CsFe12Si16O48 in C2 was studied in r2SCAN+U+rVV10, where its D_calc equals 3.39 g/cm3 and its energy above the convex hull of competing phases equals 32 meV/atom.
Within r2SCAN meta-GGA, LuBa2O5 in P2/c is found to have a D_calc of 6.41 g/cm3, an energy above the convex hull of competing phases of 75 meV/atom and a cohesive energy per atom of 5.49 eV per atom.